Computed values

Formula  Case  Method  Remark  Result
Si0.5Ge0.5(100) with OH on the Si end and H on the Ge end of each dimer, placed on alternate sides of the row  reaction O-H* + Ru(tmm)(CO)3 → O-Ru(CO)3(tmm·H)* (Ru(tmm)(CO)3 = tricarbonyl(trimethylenemethane)ruthenium), A = 1.22 nm² per cell  rev-vdW-DF2//r2SCAN+rVV10  r2SCAN+rVV10 missed its lab check on barriers; a lower path may exist; one random arrangement of the alloy; the saddle covers only part of the step; the saddle may be that of another motion  energy barrier with respect to the adsorbed state 1.00 eV; ΔE‡ relative to the separated reactants 0.44 eV
methylated amorphous SiO2 (a model of SiOCH), with 2.8 Si-CH3 and 1.4 OH per nm², carrying the product of O-H* + Mo(MeCp)(CO)2(NO) → O-Mo(CO)2(NO)* + MeCpH  reaction Mo(CO)2(NO)* + H2 → MoH(CO)2(NO)* + H* (with that H on an atom that held the fragment), A = 1.45 nm² per cell  ωB97M-V//r2SCAN+rVV10  not checked against measurements; one patch of a glass that a learned potential made; the slab may have a lower form  energy barrier with respect to the adsorbed state 0.96 eV; ΔE‡ relative to the separated reactants 0.90 eV; energy change of reaction from isolated reactants to adsorbed products 0.60 eV